Simulation summary

| formula | theory | remark | E<sub>a</sub> relative to separately adsorbed reactants [eV] |
|---|---|---|---|
| Zn(C<sub>2</sub>H<sub>5</sub>) + H → Zn + C<sub>2</sub>H<sub>6</sub> (all species adsorbed on Ir(111)) | optB88-vdW//rev-vdW-DF2 | the same calculation in rev-vdW-DF2 missed its lab check | 1.08 |
| elementary step CH<sub>2</sub>CHCH(CH<sub>2</sub>)O* + O* → CH<sub>2</sub>CH(O)CHCH* + OH* on Mo(110) | r²SCAN+rVV10//rev-vdW-DF2 | the same calculation in rev-vdW-DF2 missed its lab check | 1.29 |